{"compound": "orthorhombic TiSi₂", "space_group": "Cmcm", "system": "vacancy-assisted nickel migration, on the Ti site, paired with a V_Ti, axes a < c < b", "method": "DFT (r2SCAN)", "remark": "not checked against measurements", "E_b(solute–vacancy), with E_b > 0 for attraction [eV]": 0.14}
{"compound": "Cl_O defect in a-In-Ga-Zn-O with a cation ratio of In:Ga:Zn = 1:1:2", "system": "O site originally coordinated by Ga (1.90 Å), two Zn (2.08 and 2.25 Å) and In (2.09 Å)", "method": "HISS", "remark": "a learned potential made the glass; not checked against measurements; one site in one model; a lower form exists; includes a lasting rearrangement of the glass", "Fermi level, counted upwards from the conduction band minimum, at which the ion takes two electrons and parts into a neutral O vacancy and a distant ion (charge +1) [eV]": -0.39}
{"compound": "In-Ga-Zn oxide (amorphous, 5:1:3 metal atomic ratio)", "system": "Ga atom (bonded to 4 O at 1.79 to 1.94 Å), non-defective cell, melt-quench realization 5", "method": "LAK on r2SCAN geometries", "remark": "such values missed their lab check; a learned potential made the glass; the sign means little, as η is near 1", "NQCC C_Q for Ga-71 [MHz]": -20.3}
{"compound": "orthorhombic Ni₂Si", "space_group": "Pnma", "system": "ruthenium-for-silicon substitution (RuSi), Δμ_i ≤ 0 and vacancy E_f ≥ 0 as the only bounds on the rich limits, no limits from other compounds", "method": "optB86b-vdW on r2SCAN geometries", "remark": "not checked against measurements", "defect formation energy of dissolved Ru, Ni-rich chemical potentials, bulk Ru reference [eV]": 1.38, "defect formation energy of dissolved Ru, Si-rich chemical potentials, bulk Ru reference [eV]": 2.99}
{"compound": "trigonal Pt₂Al₃", "space_group": "P-3m1", "system": "freestanding nanowire (growth direction [2-1-10], diameter 0.49 nm), 5 atoms per unit cell, composition Al₃Pt₂", "method": "PBEsol on rescaled r2SCAN geometries", "remark": "not checked against measurements; partly reconstructed from the ideal cut", "energy per atom relative to the bulk crystal at 0 K [eV/atom]": 1.498, "surface excess energy based on nominal area at 0 K [J/m^2]": 1.85}
{"compound": "sphalerite-type ZnS(110) with a 2:1 mix of molecular and dissociated (SH + H) H₂S, totaling one molecule per surface Zn", "system": "band of the S-H stretch of weakly hydrogen-bonded SH bonded to three Zn (one mode per cell) at the reacting site after the step S-H* + HfCl4 → S-HfCl3* + HCl, 1.2 nm² surface cell", "method": "rev-vdW-DF2", "remark": "the product may have lower forms", "⟨d⟩ of the stretching bonds [Å]": 1.380}
{"compound": "HfZrO₄", "space_group": "Pc", "system": "aluminum–hydrogen complex (Al_Zr–Hᵢ), polar orthorhombic phase, Hf and Zr in alternate (001) planes, charge +1, spin 1/2, about C1 symmetry, nucleus: O with 1 Zr at 2.04 Å, 1 Hf at 2.11 Å and 1 O at 2.28 Å, with the most spin", "method": "DD-PBE0 on HSE06 geometries", "remark": "a lower, rearranged state exists", "isotropic hyperfine parameter a for ¹⁷O [MHz]": -39.6, "anisotropic ¹⁷O hyperfine coupling constant b (A∥ = a + 2b) [MHz]": -94.9, "¹⁷O quadrupolar coupling constant C_Q [MHz]": -10.2, "N↑ − N↓ in the atom's Voronoi cell [electrons]": 0.600}
{"compound": "Zr(cyclo[C(CH2)CHCHCHCH])(MeCp) adsorbed on Si-terminated ZrSi2(021) (axes c < a < b)", "method": "rev-vdW-DF2", "Bader charge on the adsorbate (net) [e]": 0.01, "work function change upon adsorption at one adsorbate per 1.53 nm² [eV]": -1.24, "top harmonic vibrational frequency of the adsorbed species [cm⁻¹]": 3173}
{"compound": "heavily Sb-doped diamond (Fd-3m, doping concentration 5.5 × 10²¹ cm⁻³, 3.12% of C lattice sites)", "system": "neutral dopants in a periodic supercell, undoped r2SCAN lattice parameters, without SOC", "method": "TASK on r2SCAN geometries", "remark": "not checked against measurements; the Fermi level is uncertain", "Fermi energy E_F above the conduction-band minimum (CBM) [eV]": 0.580}
{"compound": "bixbyite In₂O₃", "space_group": "Ia-3", "system": "tin–vacancy complex (SnIn–VO), In site with 6 O ligands, mean bond length 2.19 Å, net spin moment 0 μB when the charge is +3 and 1 μB when it is +2", "method": "hybrid DFT (HSE06)", "remark": "one charge is never the lowest (negative U); the pair isn't bound at some charges; the host also self-traps holes; from an extrapolated curve; such barriers missed their lab check, and real ones can be far lower", "non-radiative hole-capture barrier by Marcus theory, starting from charge state +2 [eV]": 1.34}
{"compound": "gaseous AlBr2", "system": "name: aluminium dibromide", "method": "binary-encounter-Bethe (BEB) theory on G0W0 levels//ωB97X-D3(BJ)", "remark": "not checked against measurements", "electron-impact TICS at 70 eV [Å²]": 11.7, "electron-impact TICS at 100 eV [Å²]": 10.7, "electron-impact TICS at 200 eV [Å²]": 7.82, "electron-impact TICS at 500 eV [Å²]": 4.29, "electron-impact TICS at 1000 eV [Å²]": 2.53}
{"compound": "surface step MoO₂Cl₂* + SiI₃* → MoO₂Cl* + SiClI₃* at MoSi₂(110) in its tetragonal phase with mixed Mo/Si termination", "method": "RPBE//rev-vdW-DF2", "E_a relative to separately adsorbed reactants [eV]": 1.10}
{"compound": "a (101) superlattice of rutile TiO2 and GeO2", "system": "3 and 1 cation planes in turn, stress-free, space group P21/c, the ideal rutile cell's axes, single domain at 0 K and fixed strain", "method": "DFT-LDA", "remark": "the same calculation in r2SCAN+rVV10 missed its lab check; undoped rutile TiO2 comes out much too soft", "out-of-plane dielectric constant between fields of ±1 MV/cm": 51.0, "induced polarization perpendicular to the layers at E = 1 MV/cm [μC/cm²]": 4.43, "out-of-plane ESD at 1 MV/cm [J/cm³]": 2.21}
{"compound": "4H-SiC", "space_group": "P63mc", "system": "Be on Si's site, 4H polytype, charge -2, C3v symmetry", "method": "RPBE at r2SCAN's lattice", "average distance between the defect Be atom and 4 neighboring C atoms [Å]": 1.890}
{"compound": "diffusion of the O self-interstitial along the (100) twin boundary in monoclinic HfO2", "system": "charge -2", "method": "DFT (r2SCAN)", "remark": "this method missed its lab check; no finite-size charge correction", "migration energy barrier in the [010] direction [eV]": 0.63, "migration energy barrier in the [001] direction [eV]": 0.21, "excess migration barrier over bulk for the easiest direction [eV]": -0.02}
{"compound": "splitting of surface-bound SiH₄ into surface-bound SiH₃ and H on the molybdenum (110) surface already carrying 2.3 cyclopentadienyl ligands per square nanometer", "system": "supercell area of 1.75 nm²", "method": "rev-vdW-DF2", "length of the breaking Si-H bond in the transition state [Å]": 1.92, "rigid-slab imaginary frequency at the first-order saddle point, given as a positive number [cm⁻¹]": 285, "transition-state net Bader charge of the adsorbate [e]": -0.77, "change in forward activation energy on including zero-point energy [eV]": -0.03}
{"compound": "zinc-blende InP", "space_group": "F-43m", "system": "Ga on P's site, charge -1, spin 1/2, about C1 symmetry, nucleus: Ga with 4 In at 2.52 to 2.68 Å, part of the defect and with the most spin", "method": "hybrid DFT (HSE06)", "remark": "the isotropic part lacks core polarization", "Fermi contact term for ⁶⁹Ga [MHz]": -63.1, "⁶⁹Ga anisotropic hyperfine parameter b (A∥ = a + 2b) [MHz]": 84.7}
{"compound": "reaction Zr(cyclo[C(CH2)CHCHCHCH])(CH3O)(MeCp)(CH3)* → Zr(CH3O)(MeCp)(CH3)* + cyclo[C(CH2)CHCHCHCH]* on Al-terminated D023-ZrAl3(110)", "method": "harmonic transition-state theory on rev-vdW-DF2", "remark": "this method missed its lab check on barriers; the saddle is mainly another motion than the bond's breaking", "log10 of the rate constant of the forward reaction in s⁻¹ at 200 °C": 0.4, "log10 of the rate constant of the forward reaction in s⁻¹ at 300 °C": 2.5, "log10 of the rate constant of the forward reaction in s⁻¹ at 400 °C": 4.0, "log10(k_rev/s⁻¹) at 300 °C, per site at unit coverages": -2.7}
{"compound": "oxygen vacancy in amorphous In–Ga–Zn–O (In:Ga:Zn = 3:1:1)", "system": "simulation cell of 168 atoms, sample ID 4", "method": "HISS", "remark": "a learned potential made the glass; not checked against measurements", "energy separation E_C − E_T for the +2/0 transition between the lowest-energy sites of the two charge states [eV]": -0.10}
{"compound": "amorphous In-Ga-O with In:Ga = 1:5", "system": "O atom (bonded to 3 Ga; 3.36 Å from the defect) at an O vacancy holding one H (charge -1; as H on metal; the missing O was bonded to 1 In and 2 Ga; nearest metals In at 1.9 Å, Ga at 2.0 Å, Ga at 2.8 Å, Ga at 3.5 Å and Ga at 3.6 Å)", "method": "HSE06 on r2SCAN geometries", "remark": "such values missed their lab check; a learned potential made the glass; it may ionize in a larger cell; metals trap two of the electrons, and in HSE06 such forms are almost never as stable as charge +1", "nuclear quadrupole coupling constant C_Q of ¹⁷O [MHz]": 5.30}
{"compound": "Al(CH₃CH(CH₂)CH₃)2(EtC5H4) on an Al/Ru-terminated RuAl(110) slab", "method": "detailed balance with unit sticking on r2SCAN+rVV10//rev-vdW-DF2", "remark": "the same calculation in rev-vdW-DF2 missed its lab check on binding energies; an adsorbate's ring lies on the surface, and has nearly left its metal; some starts fell apart, so it may be short-lived; the slab's lower magnetic state isn't used", "log10 of the desorption rate constant in s⁻¹ at 200 °C": -21.7, "log10 of the desorption rate constant in s⁻¹ at 300 °C": -14.1, "log10 of the desorption rate constant in s⁻¹ at 400 °C": -8.8}
{"compound": "the reaction CoCp(CO)2* → Co(cyclo[CCHCHCHCH])(CO)2* + H* on Si-terminated CoSi2(111) precovered with 8.1 Cl per nm²", "system": "1.49 nm² cell", "method": "rev-vdW-DF2", "remark": "the surface itself rearranges; the layer rearranges into a higher form than its reference, and a lower one may exist", "length of the breaking C-H bond in the transition state [Å]": 1.30, "rigid-slab imaginary frequency at the first-order saddle point, given as a positive number [cm⁻¹]": 540, "transition-state net Bader charge of the adsorbate [e]": -0.14, "change in forward activation energy on including zero-point energy [eV]": -0.15}
{"compound": "C_Si defect near the polar-face SiO₂/4H-SiC interface", "system": "interface 1, 4H-SiC (0001) (Si face)/amorphous SiO₂, d = 2.1 Å into the SiO₂, site bonded to 4 O atoms", "method": "hybrid DFT (HSE06)", "remark": "one site in one model", "integrated spin density in charge state +1 [μ_B]": 1, "distance from the C atom to its nearest bonded neighbor, O, in the +1 charge state [Å]": 1.271, "atomic charge of C in the intrinsic atomic orbital basis, charge state +1 [e]": 0.83, "peak single-atom spin from Hirshfeld population analysis, on O, in the +1 charge state [μ_B]": 0.86}
{"compound": "ordinary bond between two As atoms in the near-interface region of Al₂O₃ on (001)-oriented, As-terminated In₀.₅Ga₀.₅As", "system": "1.2 Å inside In₀.₅Ga₀.₅As from interface 2, where its bottom As-terminated (001) surface meets Al₂O₃", "method": "TASK", "remark": "one site in one model; shallow levels aren't counted; a lower state of another sort isn't counted", "lowest-energy charge state over the entire In₀.₅Ga₀.₅As bandgap [e]": 0.00}